DFT results

Within DFT (PBEsol), tetragonal CaTiO3 (space group I4/mcm) (+2.25% uniaxial strain along [100]) is found to have an energy relative to the unstrained cell of 4.237 meV/atom and a uniaxial stress, positive in tension of 5.438 GPa.

Cu5W (space group P6322) (+3.6% shear strain between [1-100] and [11-20]) was studied in CHGNet 0.3.0 (machine-learned potential), where its energy relative to the unstrained cell equals 1.051 meV/atom and its shear stress equals 0.789 GPa.

Within TPSS, cubic AlLaO3 (-4.5% uniaxial strain along [111]) is found to have an energy relative to the unstrained cell of 29.60 meV/atom and a uniaxial stress, positive in tension of -19.49 GPa.

Ba2CaTi3O9 (space group P4/mmm) (+1% biaxial strain in the (001) plane) was studied in DFT (PBE), where its energy relative to the unstrained cell equals 2.429 meV/atom and its mean in-plane stress, positive in tension equals 3.142 GPa.

Within DFT (PBEsol), a sheet of HgSbSeS2 (+3.2% biaxial strain in its plane) is found to have an energy relative to the unstrained cell of 6.979 meV/atom and a mean in-plane stress, positive in tension of 0.838 N/m.

6H-SiC (space group P63mc) (+3% uniaxial strain along [0001]) was studied in Tersoff (force field), where its energy relative to the unstrained cell equals 14.87 meV/atom and its uniaxial stress, positive in tension equals 15.12 GPa.

WZ AlAs (-3.6% uniaxial strain along [11-20]) was studied in DFT (PBEsol), where its energy relative to the unstrained cell equals 10.46 meV/atom and its uniaxial stress, positive in tension equals -4.087 GPa.

hexagonal-diamond Ge (+3.6% biaxial strain in the (10-10) plane, other dimensions held) was studied in optB86b-vdW (remark: doubtful: it includes the strain energy of another functional's geometry), where its energy relative to the unstrained cell equals 16.12 meV/atom.

Ge5Si9 (space group R3m) (-1.5% biaxial strain in the (10-10) plane) was studied in Tersoff (force field), where its energy relative to the unstrained cell equals 5.617 meV/atom and its mean in-plane stress, positive in tension equals -2.919 GPa.

Within DFT (LDA), GeSi2N4 (space group R3m) (+3.6% biaxial strain in the (11-20) plane) (remark: doubtful) is found to have an energy relative to the unstrained cell of 46.47 meV/atom.

Within rev-vdW-DF2, Sn4SSeTe2 (space group P2/m) (+3% biaxial strain in the (001) plane) is found to have an energy relative to the unstrained cell of 9.918 meV/atom and a mean in-plane stress, positive in tension of 1.769 GPa.

Within MACE-MPA-0 (machine-learned potential), GaMnCu2Se4 (space group I-4) (+1% uniaxial strain along [001], other dimensions held) is found to have an energy relative to the unstrained cell of 0.511 meV/atom and a uniaxial stress, positive in tension of 0.713 GPa.

MoNbTi2S8 (space group C2/m) (-1% biaxial strain in the (100) plane) was studied in CHGNet 0.3.0 (machine-learned potential), where its energy relative to the unstrained cell equals 0.868 meV/atom and its mean in-plane stress, positive in tension equals -0.761 GPa.

α-quartz SiO2 (space group P3221) (-0.5% biaxial strain in the (0001) plane) was studied in PET-OMat-S (machine-learned potential), where its energy relative to the unstrained cell equals 0.209 meV/atom and its mean in-plane stress, positive in tension equals -0.484 GPa.

Within MACE-MPA-0 (machine-learned potential), Mo3WNb (space group Fmm2) (-1% biaxial strain in the (001) plane) is found to have an energy relative to the unstrained cell of 4.596 meV/atom and a mean in-plane stress, positive in tension of -4.636 GPa.

Within DFT (r2SCAN), GaInSeTe (space group Fmmm) (+2.25% biaxial strain in the (001) plane) is found to have an energy relative to the unstrained cell of 4.835 meV/atom and a mean in-plane stress, positive in tension of 1.206 GPa.

Within MACE-MPA-0 (machine-learned potential), Cu3Au-type InLa3 (+2% biaxial strain in the (110) plane) is found to have an energy relative to the unstrained cell of 6.075 meV/atom and a mean in-plane stress, positive in tension of 1.450 GPa.

LaSb2 (space group Cmcm) (+0.5% biaxial strain in the (001) plane) was studied in CHGNet 0.3.0 (machine-learned potential) (remark: doubtful: it relaxed to a cell whose proportions differ from the given one's by over 8%), where its energy relative to the unstrained cell equals 0.270 meV/atom and its mean in-plane stress, positive in tension equals 0.292 GPa.

Within GFN1-xTB (tight binding), zinc-blende GaAs (space group F-43m) (+2% uniaxial strain along [110]) is found to have an energy relative to the unstrained cell of 2.189 meV/atom and a uniaxial stress, positive in tension of 1.446 GPa.

GaScYN3 (space group Cm) (+4.5% biaxial strain in the (001) plane, other dimensions held) was studied in PET-MAD-S 1.6+D3(BJ) (machine-learned potential), where its energy relative to the unstrained cell equals 55.70 meV/atom and its mean in-plane stress, positive in tension equals 13.92 GPa.

NiMn (space group Amm2) (+3% uniaxial strain along [010]) was studied in PET-OMat-S (machine-learned potential), where its energy relative to the unstrained cell equals 3.930 meV/atom and its uniaxial stress, positive in tension equals 3.411 GPa.

Within DFT (PBE), AlYO3 (space group R-3c) (+2% biaxial strain in the (0001) plane) is found to have an energy relative to the unstrained cell of 11.81 meV/atom and a mean in-plane stress, positive in tension of 8.896 GPa.

MoW2O9 (space group Cmmm) (-0.75% uniaxial strain along [010]) was studied in DFT (PBEsol), where its energy relative to the unstrained cell equals 1.048 meV/atom and its uniaxial stress, positive in tension equals -2.670 GPa.

Within MACE-MPA-0+D3(BJ) (machine-learned potential), InCu2AlO4 (space group P-3m1) (-0.8% biaxial strain in the (0001) plane) is found to have an energy relative to the unstrained cell of 1.057 meV/atom and a mean in-plane stress, positive in tension of -1.799 GPa.

Within DFT (PBEsol), CrMoW2N4 (space group P-3m1) (-1% uniaxial strain along [0001]) (remark: doubtful) is found to have an energy relative to the unstrained cell of 2.070 meV/atom and a uniaxial stress, positive in tension of -7.091 GPa.

InScYN3 (space group Cm) (+3% shear strain between [001] and [010]) was studied in PET-OMat-S (machine-learned potential), where its energy relative to the unstrained cell equals 3.981 meV/atom and its shear stress equals 3.209 GPa.

Within PET-OMat-S (machine-learned potential), a two-dimensional crystal of SnZrS4 (+1% biaxial strain in its plane) is found to have an energy relative to the unstrained cell of 1.910 meV/atom and a mean in-plane stress, positive in tension of 0.753 N/m.

rhombohedral LaFeO3 (space group R-3c) (-3% biaxial strain in the (0001) plane) was studied in CHGNet 0.3.0 (machine-learned potential), where its energy relative to the unstrained cell equals 18.66 meV/atom and its mean in-plane stress, positive in tension equals -8.094 GPa.

Within PET-OMat-S (machine-learned potential), Ga3InSc2N6 (space group Pm) (-0.75% biaxial strain in the (010) plane) is found to have an energy relative to the unstrained cell of 1.573 meV/atom and a mean in-plane stress, positive in tension of -3.084 GPa.

β-HfMo2O8 (space group C2/c) (-2% biaxial strain in the (001) plane) was studied in SevenNet-0 (machine-learned potential), where its energy relative to the unstrained cell equals 5.903 meV/atom and its mean in-plane stress, positive in tension equals -3.635 GPa.

Within PET-OMat-S (machine-learned potential), RuNb (space group P4/mmm) (-1.2% uniaxial strain along [110]) is found to have an energy relative to the unstrained cell of 0.880 meV/atom and a uniaxial stress, positive in tension of -1.460 GPa.

NbTaAsP (space group Imm2) (+1.5% uniaxial strain along [100]) was studied in DFT (PBEsol), where its energy relative to the unstrained cell equals 2.661 meV/atom and its uniaxial stress, positive in tension equals 3.538 GPa.